Simulation summary

r2SCAN with HSE06 band edges run on monoclinic Al7BN8 (space group Cm, #8), Mn_Al center, ordered alloy, 4b site with 4 N nearest neighbors at an average distance of 1.90 Å, chemical potentials set to those of the pure elements (remark: not checked against measurements) finished: defect formation energy at mid-gap = 2.94 eV, equilibrium charge state for a mid-gap Fermi level = 0.00 e
r2SCAN with HSE06 band edges run on cubic Al3InP4 (space group P-43m, #215), Be_In center, ordered structure, atoms exchanged with the bulk elements (remark: not checked against measurements) finished: defect formation energy at mid-gap = 0.35 eV, equilibrium charge state for a mid-gap Fermi level = -1 e
HSE06 hybrid DFT run on stibnite diantimony trisulfide (space group Pnma, #62), K_Sb center, 4c Wyckoff site, 6 S neighbors at an average of 2.84 Å, chemical potentials referenced to the elemental phases (Δμ_i = 0) (remark: not checked against measurements) finished: defect formation energy at mid-gap = -1.52 eV, equilibrium charge state for a mid-gap Fermi level = -2 e, E_form at the VBM (q = 0) = -0.81 eV, E_form at the VBM (q = -2) = 0.32 eV
HSE06 hybrid DFT run on cubic lanthanum sesquioxide, In_La center, 8a site, 6-fold coordinated by O, average neighbour distance 2.45 Å, with elemental reservoirs (remark: a hybrid suits this metal reservoir poorly; not checked against measurements) finished: defect formation energy at mid-gap = 5.68 eV, equilibrium charge state for a mid-gap Fermi level = 0.00 e, E_form at the VBM (q = +2) = 4.23 eV, E_form at the VBM (q = 0) = 5.68 eV, E_form at the VBM (q = -2) = 13.31 eV
r2SCAN+rVV10 with HSE06 band edges run on clausthalite (lead monoselenide), Sb_Pb center, atoms exchanged with reservoirs of the pure elements (remark: not checked against measurements) finished: defect formation energy at mid-gap = 1.12 eV, equilibrium charge state for a mid-gap Fermi level = 1 e
r2SCAN+rVV10 with HSE06 band edges run on Ge4SeS3 (space group P-1), As on S's site, an ordered alloy, on the 2i site with 3 Ge neighbours at a mean 2.44 Å, with the pure elements as reservoirs (remark: not checked against measurements) finished: defect formation energy at mid-gap = 1.01 eV, equilibrium charge state for a mid-gap Fermi level = -1 e
r2SCAN+rVV10 with HSE06 band edges run on MgZnSe2 (space group P-4m2), boron substituting for zinc, an ordered alloy, with the pure elements as reservoirs (remark: not checked against measurements) finished: defect formation energy at mid-gap = 2.58 eV, equilibrium charge state for a mid-gap Fermi level = 1 e
HSE06 hybrid DFT run on Al2SbAs (space group P-4m2), Mn on Al's site, an ordered alloy, with the pure elements as reservoirs (remark: a hybrid suits this metal reservoir poorly; not checked against measurements) finished: defect formation energy at mid-gap = 0.20 eV, equilibrium charge state for a mid-gap Fermi level = -1 e, E_form at the VBM (q = 0) = 0.48 eV, E_form at the VBM (q = -1) = 0.87 eV
HSE06 hybrid DFT run on cubic CdMg3Te4 (space group P-43m, #215), Gd_Mg center, ordered structure, atoms exchanged with the bulk elements (remark: the guest's 4f shell is frozen; not checked against measurements) finished: defect formation energy at mid-gap = -0.68 eV, equilibrium charge state for a mid-gap Fermi level = 1 e, E_form at the VBM (q = +1) = -2.05 eV, E_form at the VBM (q = -1) = 3.03 eV
r2SCAN with HSE06 band edges run on cubic MgSe4Zn3 (space group P-43m, #215), C_Se center, ordered alloy, under the most favorable growth conditions for the defect, Δμ_C = 0 eV and Δμ_Se = -1.7 eV relative to the elemental phases (remark: not checked against measurements) finished: defect formation energy at mid-gap = 3.89 eV
r2SCAN with HSE06 band edges run on tetragonal perovskite lead(II) titanate, Ag_i center, atoms exchanged with reservoirs of the pure elements (remark: a lower state may be missing; not checked against measurements) finished: defect formation energy at mid-gap = 3.30 eV, equilibrium charge state for a mid-gap Fermi level = 1 e
rev-vdW-DF2 with HSE06 band edges run on zinc-blende cadmium(II) telluride, I_Te center, atoms exchanged with reservoirs of the pure elements (remark: not checked against measurements) finished: defect formation energy at mid-gap = -0.02 eV, equilibrium charge state for a mid-gap Fermi level = 1 e
HSE06 hybrid DFT run on cubic gallium monophosphide, I_P center, atoms exchanged with reservoirs of the pure elements (remark: not checked against measurements) finished: defect formation energy at mid-gap = 2.53 eV, equilibrium charge state for a mid-gap Fermi level = 2 e, E_form at the VBM (q = +2) = 0.27 eV, E_form at the VBM (q = +1) = 2.02 eV, E_form at the VBM (q = 0) = 3.82 eV
r2SCAN with HSE06 band edges run on rhombohedral barium metatitanate (space group R3m, #160), N_O center, at the chemical-potential limit giving the lowest formation energy, Δμ(N) = -1.03 eV, Δμ(O) = -4.12 eV (elemental references) (remark: not checked against measurements) finished: defect formation energy at mid-gap = 1.90 eV
rev-vdW-DF2 with HSE06 band edges run on ferroelectric lithium metaniobate (space group R3c, #161), Ag_i center, atoms exchanged with reservoirs of the pure elements (remark: a lower state may be missing; the guest may have taken a host atom's site; not checked against measurements) finished: defect formation energy at mid-gap = 1.90 eV, equilibrium charge state for a mid-gap Fermi level = 1 e
r2SCAN+rVV10 with HSE06 band edges run on GaAlSb2 (space group P-4m2), Pb on Al's site, an ordered alloy, with the pure elements as reservoirs (remark: not checked against measurements) finished: defect formation energy at mid-gap = 1.18 eV, equilibrium charge state for a mid-gap Fermi level = 1 e
rev-vdW-DF2 with HSE06 band edges run on zinc-blende CdS (space group F-43m), Se on S's site, with the pure elements as reservoirs (remark: not checked against measurements) finished: defect formation energy at mid-gap = 0.20 eV, equilibrium charge state for a mid-gap Fermi level = 0.00 e
r2SCAN with HSE06 band edges run on distorted-rutile niobium(IV) oxide (space group I41/a, #88), Na_i center, atoms exchanged with reservoirs of the pure elements (remark: a lower state may be missing; not checked against measurements) finished: defect formation energy at mid-gap = 1.06 eV, equilibrium charge state for a mid-gap Fermi level = 1 e
rev-vdW-DF2 with HSE06 band edges run on cubic S3SeZn4 (space group P-43m, #215), Si_Zn center, ordered structure, atoms exchanged with the bulk elements (remark: not checked against measurements) finished: defect formation energy at mid-gap = 1.89 eV, equilibrium charge state for a mid-gap Fermi level = 2 e
HSE06 hybrid DFT run on tetragonal ZrSiO4 (zirconium(IV) silicate) (space group I41/amd, #141), K_Si center, atoms exchanged with reservoirs of the pure elements (remark: not checked against measurements) finished: defect formation energy at mid-gap = 11.22 eV, equilibrium charge state for a mid-gap Fermi level = -3 e, E_form at the VBM (q = +2) = 8.55 eV, E_form at the VBM (q = +1) = 10.25 eV, E_form at the VBM (q = 0) = 12.46 eV, E_form at the VBM (q = -1) = 14.74 eV
HSE06 hybrid DFT run on rhombohedral perovskite lanthanum aluminium oxide, Pb_Al center, atoms exchanged with reservoirs of the pure elements (remark: not checked against measurements) finished: defect formation energy at mid-gap = 8.92 eV, equilibrium charge state for a mid-gap Fermi level = 1 e, E_form at the VBM (q = +1) = 6.18 eV, E_form at the VBM (q = -1) = 14.02 eV
rev-vdW-DF2 with HSE06 band edges run on cubic AlAs8Ga7 (space group F-43m, #216), C_As center, ordered alloy, 16e site, 1 Al + 3 Ga neighbours at a mean 2.45 Å, pure elements as reservoirs (remark: not checked against measurements) finished: defect formation energy at mid-gap = 1.78 eV, equilibrium charge state for a mid-gap Fermi level = -1 e
r2SCAN+rVV10 with HSE06 band edges run on zinc-blende indium monoantimonide (space group F-43m, #216), Au_In center, atoms exchanged with reservoirs of the pure elements (remark: an unsure finite-size correction; not checked against measurements) finished: defect formation energy at mid-gap = 1.72 eV, equilibrium charge state for a mid-gap Fermi level = -1 e